Calculated properties

- indium(I) chloride (No. 63): rev-vdW-DF2 theoretical smallest direct gap 1.469 eV
- sphalerite-type cadmium telluride, uniaxial strain ε = +1% along [001]: hybrid DFT (HSE06) theoretical smallest direct gap 1.143 eV; vs experiment: unstrained CdTe (β, F-43m): band gap = 1.44 eV (300 K)
- Y3GeN3O2 (No. 42): HSE06@PBE theoretical smallest direct gap 3.749 eV
- zinc-blende Si0.5Ge0.5 (No. 216): GW (G0W0@PBE) theoretical smallest direct gap 2.193 eV
- In2GaAlN4 (Cm), +1.6% biaxial strain in the (001) plane: vdW-DF-cx theoretical smallest direct gap 0.808 eV
- CaCdCo4O8 (No. 216), at 5 GPa: DFT (PBE) (remark: doubtful) theoretical smallest direct gap 0.599 eV
- aluminum thiophosphate (No. 23): PBE+D3(BJ) theoretical smallest direct gap 2.560 eV
- Ge2Sc2Te5 (No. 164): hybrid DFT (HSE06) theoretical smallest direct gap 1.064 eV
- CaHfMoO6 (P312): DFT (PBEsol) theoretical smallest direct gap 2.845 eV
- La5YO9 (Cm): HSE06@PBE theoretical smallest direct gap 5.783 eV
- TaSbO5 (No. 107): LAK theoretical smallest direct gap 2.467 eV
- ordered In0.5Al1.5O3 (No. 146): WC theoretical smallest direct gap 3.726 eV
- La4N3F3 (No. 10), biaxially strained by -4.5% in the (001) plane: HSEsol theoretical smallest direct gap 1.832 eV
- CdGeSb2Se5 (No. 156), biaxially strained by +1% in the (0001) plane: HSE06@PBE (remark: doubtful: the step to a band edge, which was taken from another method's bands, may not hold here) theoretical smallest direct gap 0.470 eV
- HfGeZr2S8 (No. 111): revPBE theoretical smallest direct gap 0.744 eV
- Ga3PAs2 (No. 44): HSE03 theoretical smallest direct gap 1.305 eV